1. NaBe4P3 (R-3m, no. 166): PBEsol min. optical phonon freq. at Γ (imag. as negative) 102.5 cm-1, mean κ_lat (T = 300 K) 8.254 W/(m K), 300 K lattice thermal conductivity (LTC) transverse to the c axis 10.77 W/(m K), c-axis lattice thermal conductivity at room temperature 3.232 W/(m K), average κL at room temperature (isotopically pure) 8.254 W/(m K)
2. BaCaSi4 (P-3m1): PET-OMat-S (machine-learned potential) min. optical phonon freq. at Γ (imag. as negative) 100.8 cm-1
3. CaO (P4_2/mnm, no. 136): PBEsol min. optical phonon freq. at Γ (imag. as negative) 71.72 cm-1
4. ordered In0.75Ga0.25As0.25P0.25Sb0.5 (Cm, no. 8), -1.5% biaxial strain in (001), no Poisson relaxation: PBEsol min. optical phonon freq. at Γ (imag. as negative) 30.46 cm-1
5. Rh2AgSn (Fm-3m): PBEsol min. optical phonon freq. at Γ (imag. as negative) 154.9 cm-1, electron-phonon mass enhancement parameter λ 0.106, electronic mean free path ℓ at room temperature 31.34 nm
6. Fe6Al3VSi2 (Cmmm, no. 65): PBEsol min. optical phonon freq. at Γ (imag. as negative) 186.0 cm-1
7. HgCd3O4 (Pmmm), -1.5% uniaxial strain along [010]: PBEsol min. optical phonon freq. at Γ (imag. as negative) 71.27 cm-1
8. BeS (P-3m1, no. 164), (0001) in-plane biaxial strain of -1%: r2SCAN+D3(BJ) min. optical phonon freq. at Γ (imag. as negative) 172.7 cm-1
9. Sb2O5 (Fdd2): PBEsol min. optical phonon freq. at Γ (imag. as negative) 87.68 cm-1, relative permittivity εr (electronic contribution, averaged over directions) 4.554, direction-averaged n(0) 2.134 [experimental value: Sb2O5 (phase not stated): refractive index = 2 (mean index)]
10. Zr3N4 (R-3m, no. 166): PBEsol min. optical phonon freq. at Γ (imag. as negative) 89.31 cm-1, mean κ_lat (T = 300 K) 8.574 W/(m K), 300 K lattice thermal conductivity (LTC) transverse to the c axis 9.156 W/(m K), average κL at room temperature (isotopically pure) 8.678 W/(m K)
11. ZrPt6Si4 (P-6m2, no. 187): r2SCAN min. optical phonon freq. at Γ (imag. as negative) -25.23 cm-1
12. VRh (Cmmm, no. 65): SevenNet-l3i5 (machine-learned potential) min. optical phonon freq. at Γ (imag. as negative) 79.96 cm-1
13. BeSe (P4/nmm), -1% uniaxial strain along [100]: r2SCAN+D3(BJ) min. optical phonon freq. at Γ (imag. as negative) 138.3 cm-1
14. Ag8Al (I4/mmm, no. 139), (110) in-plane biaxial strain of +1.5%: EAM (force field) min. optical phonon freq. at Γ (imag. as negative) 81.75 cm-1
15. ordered Ge0.25Sn0.625Si0.125 (Cmm2, no. 35), (001) in-plane biaxial strain of +3%: GFN1-xTB (tight binding) (remark: doubtful: it relaxed to a cell whose proportions differ from the given one's by over 8%) min. optical phonon freq. at Γ (imag. as negative) 22.31 cm-1
16. HfCu2 (P6/mmm, no. 191), (0001) in-plane biaxial strain of +2.25%: r2SCAN (remark: doubtful) min. optical phonon freq. at Γ (imag. as negative) 116.3 cm-1
17. AuNO2F6 (P2/m, no. 10), P = 0.5 GPa: rVV10 min. optical phonon freq. at Γ (imag. as negative) 27.53 cm-1
18. tetragonal FeSi2, ε = +2% along [001], all other strain components zero: r2SCAN min. optical phonon freq. at Γ (imag. as negative) 235.3 cm-1
19. Sr2Fe2OS2Cl2 (I4/mmm), +2% uniaxial strain along [001], other dimensions held: PBEsol min. optical phonon freq. at Γ (imag. as negative) -57.70 cm-1
20. Tl2BiOF5 (I4mm, no. 107), lattice fixed to that of Cs2BiOF5: HSE06 min. optical phonon freq. at Γ (imag. as negative) -50.19 cm-1
21. Sc4Te3 (R-3m, no. 166): r2SCAN+rVV10 min. optical phonon freq. at Γ (imag. as negative) 65.27 cm-1
22. V2NiCu (P4/mmm, no. 123): MACE-MPA-0 (machine-learned potential) min. optical phonon freq. at Γ (imag. as negative) 116.5 cm-1
23. Cd3ZnS3Te (P3m1), +1.5% biaxial strain in the (0001) plane: BEEF-vdW min. optical phonon freq. at Γ (imag. as negative) 20.99 cm-1
24. SrGeBr6 (Fm-3m, no. 225): BEEF-vdW min. optical phonon freq. at Γ (imag. as negative) -43.60 cm-1